Relaxed structures from a DFT study of tricarbonyl(1,3-cyclohexadiene)ruthenium adsorbed on amorphous SiO2 with 2.1 OSiMe3 and 2.1 OH per nm²

They can include metastable forms and reference structures, such as a clean host or a free molecule. Learned potentials proposed many of the starting structures, and made any amorphous part.

A slab (C18H44O63RuSi32), relaxed in r2SCAN+rVV10 with the first 34 atoms held:
158
Lattice="12.0481 0 0 -0.1842 12.0409 0 0 0 35" pbc="T T F"
H 6.495 8.504 5
H 1.397 2.37 5.221
H 5.891 4.253 5.189
H 11.44 11.547 5.236
O 0.269 11.591 5.618
O 0.771 2.226 5.933
O 8.161 3.645 6.092
H 10.633 4.226 6.212
Si 6.606 3.958 6.436
Si 6.571 8.685 6.449
Si 0.771 0.764 6.654
O 7.192 10.182 6.744
H 2.94 4.14 6.884
Si 9.444 3.98 7.027
O 5.941 2.668 7.147
O 7.549 7.546 7.092
O 5.076 8.57 7.086
O 2.237 0.405 7.21
O 6.488 5.182 7.481
O 9.145 0.083 7.704
O 11.695 0.874 7.784
O 9.067 5.368 7.81
O 3.884 10.753 7.875
O 9.703 2.679 7.951
Si 7.654 6.183 7.968
Si 7.948 10.878 8
Si 3.326 0.06 8.346
Si 10.2 1.178 8.301
Si 4.285 9.267 8.312
O 8.806 9.659 8.647
O 2.967 8.441 8.835
O 6.863 11.426 9.101
O 5.329 9.28 9.562
O 2.308 11.819 9.685
Si 3.015 4.297 8.33
O 3.026 5.893 8.462
O 4.472 1.162 8.658
Si 5.364 2.513 8.666
O 4.381 3.742 8.991
O 1.8 3.606 9.155
O 7.297 6.473 9.508
Si 2.857 7.022 9.572
O 6.532 2.616 9.798
O 10.341 1.094 9.904
Si 9.175 9.473 10.22
O 1.407 6.793 10.267
O 10.652 10.022 10.487
O 11.726 3.272 10.553
O 4.131 7.033 10.588
Si 1.293 3.318 10.669
Si 7.084 11.502 10.702
O 9.038 3.162 10.772
O 8.997 7.965 10.751
Si 10.452 2.355 10.931
Si 4.974 8.396 10.924
Si 7.6 2.44 11.008
Si 7.663 7.059 10.959
Si 1.996 0.296 11.131
O 7.947 0.862 11.069
O 8.134 10.346 11.109
O 1.965 1.931 11.216
O 0.301 11.84 11.328
O 6.409 7.943 11.527
O 1.682 4.584 11.645
Si 1.153 6.13 11.727
O 5.818 11.348 11.696
Si 11.409 10.623 11.78
O 3.987 9.264 11.863
O 7.994 5.868 11.98
O 11.678 6.162 12.297
O 0.267 9.386 12.292
O 2.72 11.613 12.265
O 10.757 1.812 12.414
O 7.072 2.801 12.501
O 1.915 7.18 12.723
O 10.342 11.241 12.854
Si 3.357 10.282 12.956
H 7.825 10.197 13.136
Si 1.133 8.491 13.328
Si 5.928 11.332 13.348
Si 10.289 0.704 13.489
O 9.294 4.196 13.53
Si 8.556 5.645 13.483
O 8.747 1.049 13.829
Si 11.256 6.528 13.848
O 7.162 10.394 13.81
O 6.203 0.789 13.916
Si 7.371 1.915 13.857
O 9.661 6.788 13.871
O 2.271 9.493 13.884
O 4.544 10.745 13.933
H 2.115 3.694 14.222
H 10.024 4.124 14.158
H 6.516 5.413 14.343
O 4.751 7.367 14.332
O 0.03 7.854 14.339
O 7.353 5.837 14.547
O 11.173 0.823 14.824
H 0.861 2.588 14.797
O 11.608 5.294 14.819
C 1.577 3.352 15.111
O 7.257 2.82 15.167
H 4.516 4.044 15.193
H 2.488 6.444 15.439
C 5.074 7.781 15.354
H 7.943 8.675 15.355
H 10.179 9.979 15.472
H 2.3 2.877 15.776
H -0.137 9.944 15.801
Si 0.712 4.782 15.92
C 4.981 4.236 16.164
H 5.331 5.27 16.192
C 10.952 10.32 16.163
Si 11.182 0.128 16.34
C 1.879 6.176 16.305
H 4.993 0.97 16.351
C 7.716 8.732 16.411
H 7.213 10.849 16.413
Si 6.356 3.04 16.545
H 1.576 0.365 16.596
H 8.782 0.609 16.64
H 1.344 7.068 16.638
H 7.775 6.627 16.746
H 4.197 4.15 16.921
Ru 5.614 8.543 17.025
C 4.177 9.796 16.95
C 7.288 9.945 17.002
O 3.306 10.542 16.955
C 5.645 1.413 17.106
H 2.562 5.879 17.104
H 10.761 9.845 17.13
C 0.702 0.637 17.191
C 9.679 0.752 17.245
H 11.047 3.55 17.214
C 7.633 7.579 17.243
H 6.433 0.693 17.336
H 0.738 1.71 17.382
C 11.791 4.316 17.439
H 8.164 4.486 17.402
H 9.76 1.819 17.459
C 7.471 3.767 17.847
H 11.261 5.191 17.824
H 5.056 1.554 18.017
H 0.79 0.121 18.151
H 9.533 0.228 18.194
H 0.384 3.939 18.239
C 4.863 7.312 18.267
H 8.057 3.005 18.364
C 6.84 9.82 18.363
H 6.879 4.299 18.597
H 9.16 7.528 18.734
C 8.071 7.654 18.689
H 6.363 10.696 18.794
O 4.487 6.533 19.024
H 7.647 6.812 19.24
C 7.656 8.988 19.329
H 8.543 9.559 19.634
H 7.076 8.816 20.237

A slab (C18H44O63RuSi32), relaxed in r2SCAN+rVV10 with the first 34 atoms held:
158
Lattice="12.0481 0 0 -0.1842 12.0409 0 0 0 35" pbc="T T F"
H 6.495 8.504 5
H 1.397 2.37 5.221
H 5.891 4.253 5.189
H 11.44 11.547 5.236
O 0.269 11.591 5.618
O 0.771 2.226 5.933
O 8.161 3.645 6.092
H 10.633 4.226 6.212
Si 6.606 3.958 6.436
Si 6.571 8.685 6.449
Si 0.771 0.764 6.654
O 7.192 10.182 6.744
H 2.94 4.14 6.884
Si 9.444 3.98 7.027
O 5.941 2.668 7.147
O 7.549 7.546 7.092
O 5.076 8.57 7.086
O 2.237 0.405 7.21
O 6.488 5.182 7.481
O 9.145 0.083 7.704
O 11.695 0.874 7.784
O 9.067 5.368 7.81
O 3.884 10.753 7.875
O 9.703 2.679 7.951
Si 7.654 6.183 7.968
Si 7.948 10.878 8
Si 3.326 0.06 8.346
Si 10.2 1.178 8.301
Si 4.285 9.267 8.312
O 8.806 9.659 8.647
O 2.967 8.441 8.835
O 6.863 11.426 9.101
O 5.329 9.28 9.562
O 2.308 11.819 9.685
Si 3.013 4.296 8.331
O 3.015 5.893 8.453
O 4.472 1.163 8.661
Si 5.365 2.515 8.667
O 4.383 3.745 8.989
O 1.805 3.601 9.162
O 7.325 6.428 9.534
Si 2.85 7.017 9.57
O 6.532 2.617 9.806
O 10.332 1.088 9.907
Si 9.204 9.47 10.211
O 1.409 6.781 10.274
O 10.688 10.005 10.479
O 11.734 3.251 10.561
O 4.14 7.021 10.57
Si 1.301 3.315 10.68
O 9.005 7.963 10.723
Si 7.102 11.477 10.698
O 9.042 3.163 10.786
Si 10.454 2.347 10.935
Si 4.964 8.393 10.907
Si 7.604 2.436 11.012
Si 7.663 7.077 10.972
Si 2.007 0.291 11.138
O 7.923 0.853 11.088
O 8.186 10.361 11.101
O 1.975 1.924 11.222
O 0.318 11.825 11.366
O 6.408 7.992 11.496
O 1.686 4.578 11.653
Si 1.161 6.126 11.746
O 5.841 11.25 11.683
O 3.956 9.241 11.844
Si 11.409 10.609 11.793
O 7.951 6.029 12.154
O 11.695 6.168 12.328
O 0.244 9.374 12.347
O 2.754 11.618 12.267
O 10.717 1.824 12.433
O 7.116 2.789 12.521
O 1.947 7.189 12.71
O 10.308 11.243 12.828
Si 3.356 10.265 12.942
H 7.984 10.299 13.342
Si 5.948 11.225 13.326
Si 1.15 8.473 13.35
Si 10.288 0.697 13.505
Si 8.27 6.345 13.737
O 6.204 0.698 13.838
Si 7.337 1.839 13.843
O 9.716 7.091 13.804
O 7.144 10.237 13.816
O 8.746 1.04 13.888
Si 11.234 6.562 13.865
O 2.28 9.496 13.886
O 4.57 10.654 13.926
H 4.384 3.966 14.088
H 7.087 8.234 14.175
O 7.134 7.293 14.396
O 0.114 7.817 14.399
O 8.452 5.004 14.583
H 5.428 5.292 14.614
H 7.829 4.272 14.695
O 11.198 0.761 14.817
O 11.477 5.31 14.818
C 4.804 4.465 14.966
O 7.085 2.764 15.135
H 10.748 9.656 15.199
H 4.798 8.742 15.415
H 3.973 4.906 15.524
H 4.297 1.289 15.587
H 0.522 2.644 15.678
H 9.236 10.408 15.719
H 1.379 11.01 15.729
H 1.88 3.765 15.768
Si 5.743 3.259 16.031
C 10.289 10.269 15.976
Si 11.163 11.893 16.214
C 0.957 3.455 16.265
Si 11.818 4.882 16.384
H 1.657 0.544 16.527
C 4.659 1.816 16.472
C 4.617 8.573 16.467
C 0.933 11.636 16.506
H 5.738 6.715 16.59
O 7.144 11.734 16.566
H 9.705 3.635 16.696
H 1.509 6.614 16.776
H 10.322 9.69 16.903
H 3.729 10.486 16.863
H 3.788 2.186 17.02
H 5.174 1.096 17.11
C 5.13 7.433 17.127
C 6.774 10.761 17.055
C 10.228 4.431 17.228
H -0.089 7.202 17.246
H 1.22 3.064 17.251
H 7.112 4.885 17.302
H 9.568 5.3 17.255
C 0.566 6.328 17.25
C 3.987 9.536 17.323
H 9.537 1.071 17.37
H 1.097 11.136 17.464
C 10.569 0.805 17.607
C 6.456 4.048 17.552
H 11.115 1.725 17.822
H 2.072 8.818 17.949
Ru 6.099 9.224 17.955
H 7.047 3.324 18.118
C 7.816 8.386 18.102
H 5.661 4.417 18.204
O 8.819 7.838 18.202
H 10.398 4.106 18.258
H 0.774 6.074 18.293
C 3.041 9.057 18.404
H 10.556 0.201 18.518
C 4.94 7.413 18.546
H 5.472 6.642 19.095
H 2.909 6.987 19.058
C 3.607 7.828 19.131
H 2.859 9.871 19.11
C 5.936 10.007 19.683
H 3.731 8.032 20.196
O 5.765 10.439 20.732
